Task: estimate the DFT-r2SCAN result for WMo2Si6 (tungsten molybdenum silicide) (C222).
Answer: E_f -0.38 eV per atom

Task: estimate the r2SCAN+rVV10 result for PbCl3 (lead chloride) (Pmmn).
Answer: V_zz at the Pb nucleus 6.62 ×10²¹ V/m² and EFG asymmetry parameter η at the Pb site 0.15

Task: estimate the r2SCAN+rVV10 result for Na3SrEu2Sb2As (Amm2).
Answer: absolute value of the nuclear quadrupole coupling constant of europium 188 MHz, highest Eu NQR frequency 56.4 MHz, V_zz at the Sb nucleus -2.12 ×10²¹ V/m², EFG asymmetry parameter η at the Sb site 0.58, absolute value of the nuclear quadrupole coupling constant of antimony 27.8 MHz and highest Sb NQR frequency 7.88 MHz

Task: estimate the DFT-r2SCAN result for MoCrB2 (molybdenum chromium boride) (I-4m2).
Answer: absolute value of the nuclear quadrupole coupling constant of chromium 9.62 MHz and highest Cr NQR frequency 5.00 MHz